Computed values

monoclinic ZrO2 (space group #14), complex of N substituting for O and Mg substituting for Zr, defect charge +2, S = 1/2, O position (3 × Zr, d_avg = 2.09 Å), ~C1 point symmetry by PBEsol on HSE06 geometries => N↑ − N↓ summed over all Mg atoms 0.02 electrons, N↑ − N↓ summed over all N atoms 0.49 electrons, N↑ − N↓ summed over all O atoms 0.41 electrons, N↑ − N↓ summed over all Zr atoms 0.08 electrons
MgO (space group Fm-3m), Ti on Mg's site next to a vacancy of Mg, charge +2, spin 1, about C2v symmetry by HSE06 (remark: HSE06, which gave the structure, may spread the hole too far) => N↑ − N↓ summed over all Mg atoms -0.04 electrons, N↑ − N↓ summed over all O atoms 2.04 electrons, N↑ − N↓ summed over all Ti atoms 0.00 electrons